DFT results

At the r2SCAN+rVV10 level, the band of the O-H stretch of weakly hydrogen-bonded OH bonded to Si (the lower in wavenumber of 2 such; one mode per cell) at the reacting site after the step Hf-O-H* + AlMe3 → Hf-O-AlMe2* + CH4 (earlier: HfCl4 binds at O-H and loses Cl as HCl, then H2O replaces the grafted group's Cl with OH, releasing HCl (three times)) on OH-terminated α-cristobalite SiO₂(101) with 4.9 single Si-OH groups per nm² (lateral cell size 1.6 nm²) (remark: such values missed their lab check in r2SCAN+rVV10; the product may have lower forms) shows a ν̃_harm of 3700 cm-1 and a harmonic frequency with H replaced by D of 2694 cm-1.